DFT results

Q: What does DFT-PBEsol give for Sr3Pb3Sn2O2 (space group R-3m) (1 + 1 superlattice)?
A: The cell volume per atom is 25.7 Å^3/atom.

Q: What does DFT-PBEsol give for PdPt₂NiSi₂ (space group P3m1)?
A: The formation energy per atom is -0.64 eV per atom.